Computed values

| Compound | Space group | System | Functional | Minimum Pt–As interatomic distance in charge state -2 [Å] | Δr(Pt) from the lattice site, q = -2 [Å] |
|---|---|---|---|---|---|
| zinc-blende GaAs | F-43m, No. 216 | substitutional Pt on the Ga site (Pt_Ga) | DD-RSH-CAM | 2.39 | 0.08 |